DFT results

V_O–H complex near the a-Al2O3/a-In3GaZn2O8 interface, distance from interface 1 into the amorphous In3GaZn2O8: 2.6 Å
functional: HSE
remark: one site in one model; the defect moves or rebonds away from this site; a lower structure may be missing; the passivant doesn't stay bonded at the defect; includes a wider rearrangement of the stack; its depth differs with its charge; not checked against measurements
binding energy E_b referenced to an isolated H atom, positive for a bound state, for the Fermi level at the valence band maximum of amorphous In3GaZn2O8: 5.78 eV
binding energy with respect to atomic H (positive = exothermic binding) at E_F = E_V + E_g/2 of amorphous In3GaZn2O8: 4.65 eV

Ge(100)-p(2×2) (clean, buckled dimers), C atom (in CH3; bonded to 3 H, and to Ge of the surface) of reacted InMe3 (split into C2H6In (on Ge) and CH3 (on Ge)), surface coverage 0.78 nm⁻²
functional: r²SCAN ΔSCF on r²SCAN+rVV10 geometries
remark: not checked against measurements; other products may be lower
C 1s CLS (ref.: C bonded to 3 H and In in InMe3 gas): -0.76 eV
initial-state part of the C 1s shift (relative to C bonded to 3 H and In in gaseous InMe3): 1.04 eV
final-state (screening) part of the C 1s shift (relative to C bonded to 3 H and In in gaseous InMe3): -1.80 eV

gas-phase dissociative electron attachment e⁻ + InMe2Et → InMe2⁻ + C2H5
functional: r²SCAN-D4//ωB97X-D3(BJ)
remark: not checked against measurements
thermochemical reaction threshold ΔE(0 K): 0.99 eV

O-site N in amorphous In-Ga mixed oxide ([In]:[Ga] = 3:1), O site, original bond lengths 1.95 Å (Ga) and 2.14, 2.26, 2.45 Å (In)
functional: r²SCAN
remark: a learned potential made the glass; not checked against measurements, and a related check on crystals missed; a single hole may be bound too weakly; one site in one model
(+1/0) charge transition level below the CBM: 0.48 eV
(0/-1) charge transition level below the CBM: 0.50 eV
(+1/0) charge transition level above the VBM: 0.79 eV
(0/-1) charge transition level above the VBM: 0.77 eV

low-density amorphous InGaZnO4 (4.75 g/cm³), O atom (bonded to 2 In and 1 Ga at 1.82 to 2.18 Å), melt-quench model no. 7, without defects
functional: r²SCAN
remark: such values missed their lab check; a learned potential made the glass
electric quadrupole coupling constant C_Q of the O-17 nucleus: 4.39 MHz
η (EFG): 0.36

Si0.5Ge0.5(100)-(2×1), with one H on each dimer atom, reaction Ge-H* + SiH2Cl2 → Ge-SiH2Cl* + HCl, 1.22 nm² cell
functional: rev-vdW-DF2//r²SCAN+rVV10
remark: r2SCAN+rVV10 missed its lab check on barriers; one random arrangement of the alloy
activation barrier from the adsorbed state: 1.56 eV
transition-state energy referenced to the reactants at infinite separation: 1.27 eV

P atom adsorbed on the Al/Sc-terminated (111) surface of Al3Sc
functional: optB88-vdW//rev-vdW-DF2
remark: the same calculation in rev-vdW-DF2 missed its lab check
E_f (vs. PH3(g), H2(g)): -1.31 eV

two-atom system of uncharged S and Ru in free space, lowest-lying electronic state obtained
functional: scalar-relativistic r²SCAN
HOMO energy at 1.2 Å: -4.13 eV
HOMO energy at 1.3 Å: -4.46 eV
HOMO energy at 1.4 Å: -4.58 eV
HOMO energy at 1.5 Å: -4.64 eV
HOMO energy at 1.6 Å: -4.77 eV
HOMO energy at 1.8 Å: -5.08 eV

wurtzite GaN with 25% Sc on the cation sublattice, (0001) film, in-plane biaxial strain +3%, a single quasi-random Ga36Sc12N48 configuration
functional: r²SCAN
remark: not checked against measurements
electromechanical coupling factor kt²: 15.9 %

amorphous InGaZnO_x (In/Ga/Zn molar ratio 4/2/3), O atom (bonded to 2 In and 1 Zn; 3.53 Å from the defect) at an O vacancy (charge +2; the missing O was bonded to 2 In and 1 Zn; nearest metals Zn at 2.0 Å, In at 2.4 Å, In at 2.6 Å, In at 3.1 Å and Zn at 3.1 Å)
functional: LAK on r²SCAN geometries
remark: such values missed their lab check; a learned potential made the glass
electric quadrupole coupling constant C_Q of the O-17 nucleus: 4.11 MHz

clean Ru(0001) surface, reaction [C6H17N2Si]* + Ta(NMe2)5 → NMe2* + [C6H17N2Si]Ta(NMe2)4* (Ta(NMe2)5 = pentakis(dimethylamido)tantalum) at a full inhibitor layer of bis(dimethylamino)dimethylsilane (bound by SiMe2(NMe2)2 → SiC6H17N2* + ½ H2; 1.9 per nm²), 1.57 nm² supercell
functional: rev-vdW-DF2//r²SCAN+rVV10
remark: not checked against measurements; from a constrained structure, not a true saddle
transition-state energy referenced to the reactants at infinite separation: 2.92 eV
activation barrier from the adsorbed state: 3.53 eV

tantalum diboride (TaB2) (P6/mmm, no. 191), Al diffusion via vacancies, substitutional on the Ta site, paired with V_Ta
functional: r²SCAN
remark: not checked against measurements; the ideal crystal is unstable in this method
E_b(solute–vacancy), with E_b > 0 for attraction: 0.02 eV

the gas-phase protolysis TaF5 + CH3CH(CH3)OH → Ta(CH3CH(CH3)O)F4 + HF
functional: ωB97M-V//ωB97X-D3(BJ)
remark: this method missed its lab check on transition metals' reaction enthalpies
enthalpy of reaction at 298 K: 0.8 kJ/mol
Gibbs free energy of reaction at 100 °C and 1 bar: 10.3 kJ/mol
Gibbs free energy of reaction at 200 °C and 1 bar: 13.8 kJ/mol
Gibbs free energy of reaction at 300 °C and 1 bar: 17.3 kJ/mol
Gibbs free energy of reaction at 400 °C and 1 bar: 20.8 kJ/mol

adsorbed CH2F2 on a bare monoclinic ZrO2 (-111) surface, undissociated, 0.75 molecules/nm²
functional: r²SCAN+rVV10
substrate deformation energy E_def,sub: 0.09 eV
ΔE_def of the adsorbate: 0.03 eV
interaction energy of adsorbate and substrate frozen in their adsorbed geometries: -0.96 eV
nonlocal dispersion component of E_ads: -0.24 eV
ΔZPE of adsorption: 0.04 eV
highest harmonic wavenumber of the adsorbate: 3157 1/cm

gaseous CrOF3, name: trifluorooxochromium
functional: ωB97M-V//ωB97X-D3(BJ)
cation relaxation energy (E_relaxed − E_neutral geometry): -0.52 eV
anion energy change on optimisation from the neutral molecule's geometry: -0.64 eV

gas-phase DEA reaction ReO2Cl3 + e⁻ → ReO2Cl2⁻ + Cl
functional: PBE0-D3(BJ)//ωB97X-D3(BJ)
remark: not checked against measurements
thermochemical reaction threshold ΔE(0 K): -0.79 eV

cubic rocksalt (B1) GaN with zinc and silicon substituting 16.7% and 16.7% of the cations, respectively, no applied stress, one SQS realization with cell contents Ga32Zn8Si8N48
functional: r²SCAN+rVV10
effective coordination number of Ga: 5.7
mean interatomic distance from Ga to its bonded neighbors: 2.090 Å
effective coordination number of Si: 5.6
mean interatomic distance from Si to its bonded neighbors: 1.921 Å
effective coordination number of Zn: 5.8
mean interatomic distance from Zn to its bonded neighbors: 2.171 Å

alpha-quartz silicon dioxide, interstitial He (He_i) diffusion, path: the lowest for long-range travel along one line, charge 0
functional: GGA-PBEsol
remark: an unconfirmed saddle; not checked against measurements
minimum eigenvalue of ΔP_ij = P_ij(saddle) − ⟨P_ij(ground state)⟩, averaged over orientations, P being the elastic dipole tensor (positive for expansion): -1.7 eV
intermediate principal value of the saddle-point elastic dipole tensor relative to the orientation-averaged ground state (positive = expansive): -0.3 eV
largest eigenvalue of ΔP_ij = P_ij(saddle) − ⟨P_ij(ground state)⟩ averaged over orientations (positive for lattice expansion): 2.3 eV

amorphous InZnO_x (In/Zn = 1/3), Zn atom (bonded to 4 O; 3.59 Å from the defect) at an O vacancy (charge +2; the missing O was bonded to 2 In and 1 Zn; nearest metals In at 2.3 Å, Zn at 2.3 Å, In at 2.7 Å, Zn at 2.8 Å and Zn at 2.9 Å)
functional: r²SCAN
remark: not checked against measurements; a learned potential made the glass; without the cell's charged background, about 0.2 eV higher per unit of positive charge; with the core hole its sign may differ
Zn 1s binding energy shift without final-state effects, relative to the Zn average in the defect-free film: -0.13 eV
initial-state ΔBE(Zn 1s) vs. the same atom without the defect: 0.03 eV

HfO2:Ca (Pca2₁, 3.12% cation-site substitution, 1.56% of O sites vacant for charge balance), (111) layer under equibiaxial strain of 0%, one Hf31CaO63 special quasi-random cell, domain-wall-free switching with interchange of spacer and polar sublayers
functional: r²SCAN
remark: not checked against measurements
energy of the switched state referenced to the as-built state, dopants staying on the same sites: 17.2 meV per formula unit
P_sp (half the switching charge along c): 48.4 μC cm⁻²

gaseous Co(CO)4, name: tetracarbonylcobalt
functional: ωB97M-V//ωB97X-D3(BJ)
remark: far from the other functionals; a ground state's spin is unsure
adiabatic ionization energy: 7.02 eV

gaseous Rh(CO)3, name: tricarbonylrhodium
functional: ωB97M-V//ωB97X-D3(BJ)
weight of Rh-centered 4d orbitals in the relaxed anion's excess-electron orbital: 80 %
weight of Rh-centered 5s orbitals in the relaxed anion's excess-electron orbital: 16 %
root-mean-square (RMS) radius of the orbital occupied by the extra electron in the geometry-optimized anion: 1.2 Å

an isolated pair of neutral Rb and Xe atoms, lowest electronic state found, head-on collision, by centre-of-mass energy
functional: scalar-relativistic ωB97M-V
remark: not checked against measurements
r_min(E = 1 eV): 2.826 Å
r_min(E = 3 eV): 2.473 Å
r_min(E = 10 eV): 2.071 Å
r_min(E = 30 eV): 1.692 Å
r_min(E = 100 eV): 1.289 Å
r_min(E = 300 eV): 0.971 Å

titanium (Ti) (P6_3/mmc, no. 194), F–vacancy complex, exposed to HF and H2 at 1 bar each, equilibrium vacancy population, compound formation suppressed
functional: r²SCAN
remark: not checked against measurements
base-10 logarithm of the solid solubility of fluorine at 100 °C in atoms per matrix atom: -10.5
base-10 logarithm of the solid solubility of fluorine at 400 °C in atoms per matrix atom: -7.5
base-10 logarithm of the solid solubility of fluorine at 800 °C in atoms per matrix atom: -6.0

cluster of 5 Zn atoms on the bare monoclinic HfO2(-111) surface, most favorable lying-down configuration
functional: r²SCAN+rVV10
remark: the flat form isn't level
d_min(Zn-Zn) in the cluster: 2.40 Å
minimum distance to surface O atoms: 1.99 Å
cluster charge by Bader (QTAIM) partitioning: 0.53 e
cluster net spin magnetic moment from Hirshfeld analysis: 0.0 μ_B
cluster/support interaction energy with the isolated cluster kept at its adsorbed geometry (positive for attraction): 3.56 eV

perovskite BaTiO3 with 1 Ba for Ti and 1 O vacancy in 8 formula units, lowest arrangement found, stress-free, space group Cm, pseudocubic axes a ≤ b ≤ c, single domain at 0 K and fixed strain
functional: DFT-LDA
remark: the same calculation in r2SCAN+rVV10 missed its lab check; the cell is polar, so this may be a frozen ferroelectric's response; its symmetry isn't settled
⟨ε_s⟩: 57.3
ε_a(0): 76.6
b-axis static dielectric constant: 76.6
static relative permittivity along the c axis: 18.5

clean (100) surface of TiN, reaction aniline → NHPh* + H* (by N-H scission, with the H going to the surface's N), 1.16 nm² supercell
functional: rev-vdW-DF2//r²SCAN+rVV10
remark: r2SCAN+rVV10 missed its lab check on barriers
activation barrier from the adsorbed state: 0.89 eV
transition-state energy referenced to the reactants at infinite separation: -0.28 eV

amorphous InGaZnO_x (In/Ga/Zn molar ratio 1/4/1), Ga atom (bonded to 5 O at 1.88 to 2.03 Å), melt-quench model no. 1, without defects
functional: r²SCAN
remark: such values missed their lab check; a learned potential made the glass
C_Q(⁷¹Ga): -13.4 MHz
η (EFG): 0.64

clean Pt(111) surface, one impact of a neutral 14.3 eV Xe atom, 45° off-normal incidence, aimed along a line 0.70 Å from one top-layer Pt atom and 1.57 Å from another, substrate temperature 0 K
functional: r²SCAN molecular dynamics
remark: one trajectory, not a mean
maximum penetration depth of Xe below the topmost surface atom (negative if above it): -1.55 Å
projectile–Pt d_min over the whole run: 1.96 Å
highest single-atom platinum recoil energy in the target: 6.05 eV

amorphous Al2O3, one Ne atom, at one cell's bottleneck, in a ring of 5 Al and 5 O atoms, centred 1.81 Å from the nearest atom of the undisturbed glass, closest contact Ne to Al 2.17 Å
functional: r²SCAN on r²SCAN+rVV10 geometries
remark: not checked against measurements; a learned potential made the glass; bonds of the glass change
permeation barrier (highest point on the lowest-barrier path through the glass, relative to the free gas): 3.29 eV
diffusion barrier (highest point on the lowest-barrier path through the glass, relative to the lowest-energy site): 3.15 eV

dissociation of an isolated SiH2FCl molecule into SiH2Cl and F⁻ upon capture of a free electron
functional: B2GP-PLYP-D3(BJ)//ωB97X-D3(BJ)
remark: not checked against measurements
thermochemical reaction threshold ΔE(0 K): 3.19 eV

gaseous InCl(OEt)⁺, singlet, cation of: chloro(ethoxo)indium
functional: ωB97X-D3(BJ)
remark: the ion is at best metastable
internuclear separation R(In–Cl): 2.200 Å
internuclear separation R(In–O): 1.892 Å
θ(Cl–In–O): 173 degrees